Calculated properties

- amorphous Ga-Zn oxide (Ga:Zn = 2:1), Zn atom (bonded to 4 O; 3.64 Å from the defect) at an O vacancy holding one H (charge -1; as H on metal; the missing O was bonded to 3 Ga; nearest metals Ga at 1.6 Å, Ga at 1.7 Å, Ga at 2.2 Å, Zn at 3.3 Å and Ga at 3.5 Å): LAK on r²SCAN geometries (remark: such values missed their lab check; a learned potential made the glass; metals trap two of the electrons) electric quadrupole interaction constant C_Q(⁶⁷Zn) -15.6 MHz
- free-standing HfO2 slab (parent phase: antipolar orthorhombic Pbca, orientation: (100), cation layers: 6), H2O adsorbed on both surfaces at 1 per 26 Å² each, indexed to lattice parameters 10.0, 5.2 and 5.0 Å: HSE06 on r²SCAN+rVV10 geometries (remark: the same calculation in r2SCAN+rVV10 missed its lab check; the bare film is only metastable) mean H2O uptake energy per molecule, relative to the adsorbate-free film (negative if downhill) -1.826 eV
- the gas-phase dissociative ionization e⁻ + Co(SiH3)(CO)4 → Co(SiH3)(CO)3⁺ (rearranged) + CO + 2 e⁻: r²SCAN-D4//ωB97X-D3(BJ) (remark: not checked against measurements; the double hybrid and the other functionals disagree) thermochemical onset at 0 K 9.73 eV
- a-In–Ga–Zn–O with cation ratio In:Ga:Zn = 4:1:1, O atom (bonded to 1 In and 2 Ga; 2.47 Å from the defect) at an O vacancy with one H 4.2 Å away (charge -1; as H on metal; the missing O was bonded to 1 In and 2 Ga; the metals nearest to the vacant site are Zn at 1.7 Å, In at 1.8 Å, In at 2.3 Å, In at 2.4 Å and Ga at 3.5 Å): LAK on r²SCAN geometries (remark: such values missed their lab check; a learned potential made the glass; metals trap two of the electrons, and in HSE06 such forms are almost never as stable as charge +1) C_Q (e²qQ/h) of ¹⁷O 4.33 MHz
- Ge(110) with a single fluorine atom chemisorbed on each first-layer germanium atom, etch step (*Ge)(*GeF)GeF2 + HCl(g) → (*Ge)GeClF2 + *GeHF (HCl breaking the Ge-Ge chain bond; once the site has reacted with 1 F2), in-plane cell area of 1.36 nm²: rev-vdW-DF2//r²SCAN+rVV10 (remark: not checked against measurements) reactant adsorption energy (negative if bound) -0.35 eV, ΔE (separated reactants → product) -0.22 eV, reaction energy ΔE at the best site identified (product minus isolated reactants) -0.29 eV
- OsSi (osmium monosilicide) [#221], freestanding 1.87-nm-thick (110)-oriented thin film, 9-atomic-layer film with current flowing along [001] at 300 K: RPBE on rescaled r²SCAN geometries (remark: not checked against measurements) ballistic Landauer conductance per unit width at μ − E_F = -0.2 eV 17.6 G₀/nm, ballistic Landauer conductance per unit width at μ − E_F = -0.1 eV 16.3 G₀/nm, ballistic Landauer conductance per unit width at μ − E_F = +0.1 eV 14.9 G₀/nm, ballistic Landauer conductance per unit width at μ − E_F = +0.2 eV 14.6 G₀/nm
- GeH(GeH3)2-GeH3 as a germanium cluster model, Ge-Ge bond oxidized by CH3CO3H(aq) with HF(aq), 3 additional explicit water molecules, 1 M preassociated etchant, single-step oxidation: r²SCAN-D4/SMD//B3LYP-D4 (remark: this method missed its lab check) ΔG_RC relative to isolated reactants (T = 25 °C) 19.3 kJ mol⁻¹, ΔG‡ (separated-reactant reference), 2 Ge-O bonds form while Ge-Ge and O-O break and H transfers, 25 °C 95.1 kJ mol⁻¹, relative free energy of the product complex (PC) at 25 °C, with the sum of the isolated reactants set to zero -320.5 kJ mol⁻¹
- MgZn7Se8 [#216], arsenic substitutional on selenium, site 16e of an ordered alloy, 4 Zn neighbours, ⟨d⟩ = 2.47 Å: DD-RSH-CAM (remark: a charge may not be stable; this method missed its lab check on levels) E_ZPL (electron capture, initial charge 0) 2.18 eV, Franck–Condon relaxation energy on electron trapping by the 0 charge state 0.46 eV, mean energy of the phonons coupled to electron capture by a center of charge 0 24 meV, lower-bound estimate of the Huang–Rhys parameter S for electron trapping in charge state 0 19.0, classical electron capture barrier for charge state 0 1.60 eV, emission peak energy for radiative electron capture in charge state 0 1.72 eV
- amorphous phase of GeO2, reaction Ge-O + HBr → Ge-Br + H-O of one molecule with one Ge-O bond, one bond chosen as representative, 1.74 Å long, coordination 4 O at the attacked Ge and 2 Ge at the leaving O, angle at that O 127°: r²SCAN+rVV10 (remark: a learned potential made the glass; rough, as the saddle's unstable mode wasn't resolved; the attacked bond doesn't fully break; a higher saddle may lie on the way) ΔZPE‡ relative to the separated gas molecule and glass host 0.15 eV
- 2H⁺/2e⁻ reduction of [PtCl(OH)4(H2O)]⁻ to [PtCl(OH)2(H2O)]⁻ and 2 H2O in water: PBE0-D3(BJ)/SMD//B3LYP-D4 with no outer waters (remark: the same calculation in ωB97M-V/SMD missed its lab check; the method's mean absolute error on like measurements is 0.38 V) standard electrode potential vs SHE 1.02 V
- bare W(110), Cl atom (bonded to Ta) of intact adsorbed TaCl5, coverage 0.88 per nm²: RPBE ΔSCF on r²SCAN+rVV10 geometries (remark: not checked against measurements; partly dissociated, with a bond stretched by over 18%; at best metastable, as a reacted form is lower; a charge-transfer final state, so the main line may lie higher) ΔE_B(Cl 2p3/2) + Φ(adsorbate-free surface), relative to the average over 5 Cl bonded to Ta in gaseous TaCl5 -2.84 eV
- hydroxyl-covered wurtzite-type ZnO(0001) bearing 5.6 bridge-bonded OH groups per square nanometer, Zn atom (in C2H5OZn; bonded to O, and to 2 O of the surface) of the adsorbed product of the step O-ZnEt* + N2O → O-Zn(OEt)* + N2 (earlier: ZnEt2 binds at O-H and loses Et as C2H6), surface coverage 0.92 nm⁻²: r²SCAN on r²SCAN+rVV10 geometries (remark: the slab has an unscreened polarization field; the product may have lower forms) net Bader charge of the zinc atom in the ground state 1.20 e, Bader charge of Zn with the core hole (hole charge included) 1.76 e, adsorbate Bader electron gain in the core-hole state (overstates charge transfer) 0.30
- Ir(EtCp)(chd) adsorbed on Ir(100), chd: 1,3-cyclohexadiene: rev-vdW-DF2 (remark: an adsorbed state has a lower form, perhaps behind a barrier) minimum adsorbate–surface C–Ir distance 2.23 angstrom, maximum C–C bond distance in the adsorbate 1.54 angstrom, longest Ir-C bond length in the adsorbate 2.46 angstrom
- amorphous SiO2 with 4.1 OH/nm², band of the O-H stretch of weakly hydrogen-bonded OH bonded to Si (one mode per cell) at the reacting site after the step O-H* + O-Hf(NEtMe)3* → (O)2Hf(NEtMe)2* + HNEtMe (earlier: Hf(NEtMe)4 binds at O-H and loses NEtMe as HNEtMe), simulation cell of 1.5 nm²: DFT-PBEsol (remark: not checked against measurements; one small patch, and a learned potential made the glass; the product may have lower forms) IR intensity per cell from the dynamic dipole normal to the surface 0.0 km/mol
- short-circuited Mo(110)/Pca2_1-Hf0.5Zr0.5O2(001)/Mo(110) heterostructure, 8 cation planes thick, ordered alloy, bcc Mo strained to fit the film, abrupt single-domain model, polarization counted from cubic fluorite, with Mo in place of all the outermost cations and 1 O added for each outermost cation at its top interface, polarized away from the top interface, at the interface that the polarization points toward: r²SCAN+rVV10 (remark: not checked against measurements; the film became distorted at an interface; the film reconstructed here) distance along the interface normal from the film's last cations to the 1st electrode layer 2.61 angstrom, electrode rumpling (first atomic layer) 0.31 angstrom, QTAIM charge per unit area on the closer half of the electrode 0.56 e/nm², average Bader charge of the film's outermost O atoms -1.26 e, maximum vertical offset Δz of the film's O from its outermost cations (positive toward the electrode) 1.10 angstrom
- zinc blende SiGe, technetium substitutional on silicon, an ordered alloy, charge 0, spin 1/2, about D2d symmetry, nucleus: Si with 4 Ge at 2.40 to 2.41 Å, 3.93 Å from the atom with the most spin, mean of 4 alike: DD-PBE0 on HSE06 geometries (remark: the isotropic part lacks core polarization) ²⁹Si a_iso -26.5 MHz, anisotropic ²⁹Si hyperfine constant b (A∥ = a + 2b) -2.84 MHz
- cubic indium sesquioxide, tellurium substitutional on oxygen, N↑ − N↓ equivalent to 1 μB at q = +1 and 0 μB at q = 0: DFT-r2SCAN (remark: one charge is never the lowest (negative U)) generalised configuration coordinate offset ΔQ between the +1 and 0 charge states 6.20 amu^½ Å, maximum atomic displacement between charge states +1 and 0 0.34 angstrom
- cyclo[CH(SiI)CHCHCHCH]* → cyclo[CH(Si)CHCHCHCH]* + I* on Si/Ti-terminated Ti5Si3(0001): harmonic transition-state theory on r²SCAN+rVV10//rev-vdW-DF2 (remark: the same calculation in rev-vdW-DF2 missed its lab check on barriers; run without spin, with rev-vdW-DF2's change with spin added; the program warned about an electronic state; no saddle, as the path falls straight to the products) log10(k_rev/s⁻¹) at 300 °C, per site at unit coverages 2.6
- one Cl atom on free-standing monolayer h-BN with a six-atom hole (one ring): RPBE-D3(0) on r²SCAN+rVV10 geometries (remark: barely checked against measurements) atomic binding energy at the strongest binding site (free-atom reference, exothermic positive) 3.69 eV, energy relative to ½ Cl2, at its deepest site -2.39 eV, lowest-energy-site energy relative to adsorption on the pristine layer -3.07 eV
- hydroxylated hexagonal La2O3(0001) (10.0 OH nm⁻²), reaction O-H* + AlMe3 → O-AlMe2* + CH4 (first ligand exchange), surface supercell of 1.20 nm²: rev-vdW-DF2//r²SCAN+rVV10 (remark: not checked against measurements) adsorption energy before reaction (negative if bound) -2.01 eV
- amorphous phase of GeSe2, reaction Ge-Se + HF → Ge-F + H-Se of one molecule with one Ge-Se bond, 3 typical bonds, averaged: r²SCAN+rVV10 (remark: barely checked against measurements; a learned potential made the glass; probably about 0.2 eV too low, to judge by coupled cluster on molecules; a higher saddle may lie on the way; at some sites it includes a lasting rearrangement of the glass) energy of the transition state with respect to the separated reactants (free molecule and glass) 0.94 eV
- gaseous Ca(O2CH), name: (formato)calcium: binary-encounter-Bethe (BEB) theory on G0W0 levels//ωB97X-D3(BJ) (remark: not checked against measurements) total electron-impact ionization cross section Q_ion(8 eV) 1.31 Å², total electron-impact ionization cross section Q_ion(10 eV) 2.19 Å², total electron-impact ionization cross section Q_ion(12 eV) 2.87 Å², total electron-impact ionization cross section Q_ion(15 eV) 3.97 Å², total electron-impact ionization cross section Q_ion(20 eV) 5.55 Å², total electron-impact ionization cross section Q_ion(30 eV) 7.53 Å²
- fluorine-doped 2H-MoTe2 (P63/mmc) at a doping level of 5.4×10²⁰ atoms/cm³ (2.08% Te-site substitution), bulk, supercell with neutral dopants, fixed undoped r2SCAN+rVV10 lattice, Wyckoff site symmetry m, spin-orbit coupling omitted: r²SCAN on r²SCAN+rVV10 geometries (remark: not checked against measurements; another form is close in energy, and other methods may prefer it; one dopant per cell can't show mixed charge states) free carriers per dopant in the host bands 0.00
- amorphous InGaO_x (In/Ga = 1/5), 14 O atoms (those within 4 Å of the defect) at an O vacancy (charge 0; the missing O was bonded to 1 In and 2 Ga; nearest metals In at 1.4 Å, Ga at 1.5 Å, Ga at 2.5 Å, In at 3.4 Å and Ga at 3.6 Å): DFT-r2SCAN (remark: not checked against measurements; a learned potential made the glass) average defect-induced change in the initial-state O 1s binding energy of the same atoms -0.07 eV
- short-circuited W(110)/Pca2_1-Hf0.5Zr0.5O2(001)/W(110) heterostructure, 8 cation planes thick, ordered alloy, bcc W strained to fit the film, single domain, polarization counted from cubic fluorite, with Si in place of all the outermost cations at its top interface, polarized away from the top interface: r²SCAN+rVV10 (remark: not checked against measurements; an interface reacted) top-interface CBO shift from the stoichiometric-interface value 0.31 eV
- chlorine-passivated Si(100)-2×1 surface with a single Cl on every dimer atom, C atom (in C4H11O3P; bonded to 2 H and 2 C; C-C 1.53 Å) of reacted BuPO3H2 (bonded to the surface, from which Cl came loose), surface coverage 0.42 nm⁻²: r²SCAN ΔSCF on r²SCAN+rVV10 geometries (remark: not checked against measurements; other products may be lower) core-level C 1s binding-energy shift (relative to C bonded to 2 H and 2 C in gaseous BuPO3H2, 1.52 and 1.53 Å from its heavy neighbours) -0.10 eV, initial-state part of the C 1s shift (relative to C bonded to 2 H and 2 C in gaseous BuPO3H2, 1.52 and 1.53 Å from its heavy neighbours) 1.04 eV, final-state (screening) part of the C 1s shift (relative to C bonded to 2 H and 2 C in gaseous BuPO3H2, 1.52 and 1.53 Å from its heavy neighbours) -1.14 eV
- clean GaSb(110) surface, etch step *SbH2 + *SbH → *Sb + SbH3(g) (SbH3 forming from SbH2 and a neighbouring SbH; once the site has reacted with 3 HCl), in-plane cell area of 1.58 nm²: rev-vdW-DF2//r²SCAN+rVV10 (remark: not checked against measurements; other bonds change too; the initial surface may have a lower form) reaction energy for infinitely separated products 1.36 eV, reaction energy (to the separated products, at the best site found) 0.69 eV, ΔE_r with products still adsorbed 0.91 eV
- TS of the protolysis TaCl5(g) + CH3C(O)OH(g) → Ta(CH3C(O)O)Cl4(g) + HCl(g), singlet PES: ωB97X-D3(BJ) d(Ta–Cl) of the breaking bond 2.82 angstrom, Mayer bond order of the scissile tantalum–chlorine bond 0.33, d(H–O) of the breaking bond 4.04 angstrom, Mayer bond order of the scissile hydrogen–oxygen bond 0.00, d(Ta–O) of the forming bond 1.89 angstrom, BO_Mayer(Ta–O) of the forming bond 1.11
- cluster of 4 Bi atoms on the clean rutile TiO2(110) surface, most stable structure located, not reacted with the substrate: r²SCAN+rVV10 (remark: this method missed its lab check; depends on the slab's thickness) energy released per atom when isolated adatoms aggregate into the cluster (positive if exothermic) 1.27 eV, energy required to detach a single atom from the cluster onto the bare surface as an isolated adatom 1.62 eV, E_b/n relative to isolated gas-phase atoms (positive = bound) 2.21 eV, energy cost of dividing into two surface-bound clusters with 2 and 2 atoms 2.17 eV
- zircon-type hafnium orthosilicate, complex of a nitrogen substitutional on oxygen and a silicon-on-hafnium antisite defect, charge -2, spin 1/2, about C1 symmetry, nucleus: O with 2 Si at 1.65 to 1.79 Å and 1 Hf at 2.22 Å, 1.79 Å from the atom with the most spin: DFT-HSE06 isotropic ¹⁷O hyperfine constant A_iso -19.6 MHz, uniaxial hyperfine constant b of the oxygen-17 nucleus (A∥ = a + 2b) -6.41 MHz, eQV_zz/h at the ¹⁷O nucleus 4.00 MHz, nuclear quadrupole coupling asymmetry η 0.60, spin density integrated over the atom's Voronoi cell 0.036 electrons, atomic s spin population ρ_s (PAW sphere) 0.002 electrons
- antiferrodistortive strontium titanium oxide, cobalt substitutional on titanium, charge +1, spin 1, about C1 symmetry, nucleus: Ti with 6 O at 1.84 to 2.11 Å, 3.96 Å from the atom with the most spin: r²SCAN on HSE06 geometries (remark: not checked against measurements; a lower, rearranged state exists; some of the distortion may be the host's own) C_Q(⁴⁷Ti) 14.8 MHz
- amorphous InZnO_x (In/Zn = 1/2), In atom (bonded to 5 O; 3.84 Å from the defect) at two interstitial H from a split H2 (charge 0; as one H on metal and a hydroxyl; the metals nearest to either H are Zn at 1.6 Å, Zn at 2.4 Å, Zn at 2.4 Å, Zn at 2.5 Å and In at 2.6 Å): HSE06 on r²SCAN geometries (remark: such values missed their lab check, which had only other elements; a learned potential made the glass) nuclear quadrupole interaction constant C_Q(¹¹⁵In) 242 MHz